CaPt2AlGe (P4/nmm) by mBEEF (remark: doubtful: it includes the strain energy of another functional's geometry) => formation energy from the elements -1.05 eV atom⁻¹
2H-BaNiO3 (P63/mmc), Rb substituting for Ba, 1 in 6 by DFT (r2SCAN) => lattice parameter along the a axis 5.673 angstrom, lattice constant c 4.785 angstrom, mean distance between the dopant and its 12 nearest neighbours 2.972 angstrom, relative change in volume per atom 0.953 %
AlPSiS, neutral Si vacancy in a sheet, 48-atom cell by hybrid DFT (HSE06) (remark: doubtful) => ionization potential (IP) 6.28 eV
tetragonal Sc2ZrZn (P4/mmm), neutral zinc vacancy, 32-atom cell by DFT (r2SCAN) => DOS within ~0.4 eV of EF 1.038 states/eV per atom
Ga5P4Sb (Cm), neutral Sb-on-Ga antisite (site 4 of 5), 30-atom cell, from the pure elements by DFT-PBEsol => ΔEf 2.53 eV
CuO (P42/mmc), W substituting for Cu, 1 in 16 by DFT (LDA) => DOS within ~0.4 eV of EF 0.637 states/eV per atom
2H-SnS2 (P-3m1) by r2SCAN+D3(BJ) => volume 23.0 Å^3/atom
trigonal Ag4CuIn (P3m1) by r2SCAN+SOC => DOS within ~0.4 eV of EF 0.268 states/eV per atom
monoclinic TiCr2MnO8 (Cm) by hybrid DFT (HSE06) => volume 11.0 Å^3/atom
trigonal ordered Hf0.25Ti0.75As0.5P0.5 (P3m1), selenium substituting for phosphorus (next to 6 Ti), 1 in 8 by DFT (LDA) (remark: doubtful: it includes the strain energy of another functional's geometry) => substitutional energy 0.43 eV
hexagonal HfCrAlC (P-6m2), neutral hafnium vacancy, 32-atom cell by mBEEF => DOS within ~0.4 eV of EF 0.446 states/eV per atom, spin polarization around the Fermi energy 2.80 %, net spin magnetic moment per cell 14.8 Bohr magnetons, maximum local spin moment 2.388 Bohr magnetons
hexagonal CrIr3 (P63/mmc), (0001) facet, 6.4 Å film by DFT (r2SCAN) (remark: doubtful) => net spin moment 0.39 μB/atom
BaCaCdAsBi (Cmc21), (100) surface, 6.8 Å film by DFT (r2SCAN) => electron affinity (EA) 3.21 eV
rhombohedral Nb2WMo4 (R3m), vanadium substituting for molybdenum (next to 4 Mo and 4 Nb), 1 in 16 by DFT (r2SCAN) => DOS within ~0.4 eV of EF 0.517 states/eV per atom
tetragonal Ti2Ga5 (P4/mbm), neutral titanium antisite on the gallium site (site 1 of 2), 42-atom cell by DFT (r2SCAN) => average outward movement of the atoms coordinating the defect site 0.041 angstrom, maximum atomic displacement in the host lattice 0.081 angstrom
orthorhombic Ti2OF5 (Imm2), sulfur substituting for oxygen, 1 in 4 by DFT-PBEsol => DOS within ~0.4 eV of EF 0.442 states/eV per atom, spin polarization around the Fermi energy 55.07 %, net spin magnetic moment per cell 3.925 Bohr magnetons, maximum local spin moment 0.418 Bohr magnetons